{"compound": "Mg₄O₃S", "space_group": "I4̄2m", "system": "pressurized to 12 GPa", "method": "r²SCAN", "ε(0)": 9}
{"compound": "Y2ZrO5", "space_group": "Cmc21", "system": "on the lattice of Bi2ZrO5", "method": "GGA-PBEsol", "ε(0)": 13}
{"compound": "rock-salt magnesium selenide", "system": "uniaxially strained by +1.2% along [001]", "method": "r2SCAN+D3(BJ)", "ε(0)": 16}
{"compound": "Sc₂PbTiO₆", "space_group": "R3", "system": "ε_biax = +3.6% in the (0001) plane", "method": "GGA-PBEsol", "ε(0)": 41}
{"compound": "RbK₂Nb₃O₉", "space_group": "P3m1", "method": "GGA-PBEsol", "ε(0)": 38}
{"compound": "BaCdBO₃F", "space_group": "P6̄", "method": "r²SCAN", "ε(0)": 14}
{"compound": "LiCaIrH₆", "space_group": "F4̄3m", "method": "r²SCAN", "ε(0)": 12}
{"compound": "N₂H₈AtCl", "space_group": "F4̄3m", "system": "pressurized to 1.5 GPa", "method": "r²SCAN", "ε(0)": 8}
{"compound": "BeCdSi₂P₄", "space_group": "I4̄", "method": "GGA-PBEsol", "ε(0)": 12}
{"compound": "NaInS₂", "space_group": "P3̄m1", "method": "GGA-PBEsol", "ε(0)": 14}
{"compound": "CdZn₅S₄Se₂", "space_group": "P3m1", "system": "pressurized to 1 GPa", "method": "r²SCAN", "ε(0)": 9}
{"compound": "CsK₂BiF₆", "space_group": "R3", "method": "r2SCAN+D3(BJ)-ATM", "ε(0)": 6}
{"compound": "CuBiS₂", "space_group": "R3̄m", "method": "r2SCAN+D4", "ε(0)": 31}
{"compound": "Ag₂B₂SeTe₃", "space_group": "C2", "system": "ε_biax = +1.5% in the (001) plane", "method": "r²SCAN", "ε(0)": 11}
{"compound": "magnesium difluoride", "space_group": "Fd3̄m", "method": "GGA-PBEsol", "ε(0)": 3, "measured": "MgF2 (phase not stated): static permittivity 5.5 (radar frequency)"}
{"compound": "Ba2SrS3", "space_group": "Immm", "method": "r²SCAN", "ε(0)": 13}